We ran the study of adsorption in BEEF-vdW (on RPBE's structures) on the (0001) surface of Mg6Zr2C (R-3m) and found that its standard deviation of the hydrogen adsorption energy over the BEEF-vdW ensemble is 0.18 eV, its standard deviation of the nitrogen adsorption energy over the BEEF-vdW ensemble is 0.70 eV and its BEEF-vdW ensemble standard deviation of E_ads(H) − E_ads(N) is 0.54 eV.